Calculated properties

We ran WC on the thallium zirconium fluoride Tl2ZrF6 [P-3m1] and found that its computed Eg is 4.8 eV.

When HfFeGa5 intermetallic [P4/mmm] (uniaxial [100] strain of -2.4%) is calculated with LAK, the near-Fermi-level density of states (DOS, window half-width ≈ 0.2 eV) is 0.307 states/eV per atom.

When ordered Mg0.5Cd0.5Te [R3m] (uniaxial [0001] strain of -3%) is calculated with HSE06 hybrid DFT, the mean lateral strain ε_lat is 0.858 %.

When Mg8Cu2AlZn intermetallic [P422] (uniaxial [001] strain of -1%) is calculated with r2SCAN meta-GGA, the unit-cell edge length a is 6.657 Å, the c lattice constant is 5.092 Å, the D_calc is 3.046 g/cm^3, the mean distance to the closest neighbouring atom is 2.694 Å, the minimum distance from Mg to its nearest neighbors is 2.768 Å and the maximum distance from Mg to its first-shell neighbors is 3.581 Å.

We ran r2SCAN+D3(BJ)-ATM on ordered Mg0.75Zn0.25S [P-43m] and found that its average electronic part of the relative permittivity is 4.135, its orientationally averaged refractive index in the long-wavelength limit is 2.034 and its birefringence (ne − no) is 0.000.

We ran MGGAC on the lithium silver sulfide LiAgS [Cmme] and found that its direction-averaged hole mass mh (harmonic mean) is 0.543 m_e.

We ran r2SCAN-L on A15 niobium-tin [Pm-3n] (uniaxial [001] strain of -1.6%) and found that its near-Fermi-level density of states (DOS, window half-width ≈ 0.2 eV) is 1.311 states/eV per atom.

We ran DFT (PBEsol) on Pb2CdS2Se [P-3m1] and found that its Debye temperature derived from elastic moduli is 208.9 K.

We ran r2SCAN meta-GGA on vanadium [Im-3m] (uniaxial [111] strain of -0.75%) and found that its ρ0λ along c is 3.533 10⁻¹⁶ Ω m², its strain energy is 0.216 meV per atom and its tension-positive uniaxial stress is -0.377 GPa.

When HfZrTa2Si2 [Cm] is calculated with HSE03, the computed Eg is 0.0 eV.

When AuBiOSe [Cmme] is calculated with r2SCAN meta-GGA, the mean atomic volume is 20 Å³/atom.

We ran r2SCAN50 on Cu2HgSiSe4 [I-42m] and found that its computed minimum direct band gap is 3.369 eV.